Calculated properties

formula & symmetry & method & electronic permittivity in r2SCAN \\
\hline
VO(AsO4) & P21/c & r2SCAN, on the structure from r2SCAN & 4.18 \\